| formula | system | theory | bond length from Al to the ligand's phenolic O [Å] | bond length from Al to the ligand's phenolic OH [Å] | distance from Al to the nearest coordinated water oxygen [Å] | longest Al–O(aqua) distance [Å] |
|---|---|---|---|---|---|---|
| aqueous [Al(C6H5O2)(H2O)4]²⁺ | octahedral, singlet, ligand bound by 1 phenolic O and 1 phenolic OH, protonated at coordinated phenolic O; ligand, in any protonation state: catecholate | B3LYP-D4/C-PCM with no outer waters | 1.806 | 1.974 | 1.904 | 1.933 |